First-principles data

Crystal, Symmetry, Case, Method, Result
vacancy-ordered double perovskite Cs2TeCl6, -, "gap: HSE06, wavelength: 589, thickness: 500", r2SCAN+rVV10, calculated Kane energy of the transition across the least direct gap 1.58 eV
LiMgIn2, "F-43m, #216", -, GGA-PBEsol, energy of formation -0.1 eV per atom
NaCaInSb2, Cmc21, -, r²SCAN, "least direct gap in r2SCAN, from whose bands the model starts 0.36 eV"
ScSbTe, "P4/nmm, #129", -, r2SCAN+rVV10, volume 25 Å³ per atom